| compound | system | theory | remark | ¹⁷O QCC (C_Q) [MHz] |
|---|---|---|---|---|
| amorphous In-Zn oxide (In:Zn = 2:1) | O atom (bonded to 2 In and 2 Zn at 1.99 to 2.20 Å), defect-free, quenched sample 5 | r²SCAN with semicore states | such values missed their lab check; a learned potential made the glass | 3.89 |